In the lab, CaF2 (Fm-3m) shows a size of the birefringence of 0.0025 (evaporated film, from columnar microstructure, optic axis normal to film). In the lab, unstrained CaF2 (fluorite, Fm-3m) shows an electronic permittivity of 2.06 (at optical frequencies) and a refractive index of 1.431 (at 760.8 nm, 293 K). Within DFT-PBE, CaF$_2$ (space group No. 225) (in the CdF$_2$ lattice) is found to have a wavenumber of the lowest-lying optical phonon at the Brillouin zone centre (negative if imaginary) of 236.7 cm^-1, a one-third of the trace of the high-frequency dielectric tensor of 2.263, an isotropically averaged refractive index n(λ → ∞) of 1.504 and a n$_e$ − n$_o$ of 0.000.

Within PET-OMAD-S+D3(BJ) (machine-learned potential), BiSbSeTe$_2$ (space group No. 160) ((0001) biaxial strain, ε = +1.5%) is found to have a wavenumber of the lowest-lying optical phonon at the Brillouin zone centre (negative if imaginary) of 50.32 cm^-1.

A sheet of WAsBr was studied in rev-vdW-DF2, where its wavenumber of the lowest-lying optical phonon at the Brillouin zone centre (negative if imaginary) equals 134.0 cm^-1.

ordered InSe$_{0.75}$S$_{0.25}$ (space group No. 221) (uniaxially strained by +3% along [111], zero transverse strain) was studied in PET-OMat-S (machine-learned potential), where its wavenumber of the lowest-lying optical phonon at the Brillouin zone centre (negative if imaginary) equals -36.76 cm^-1.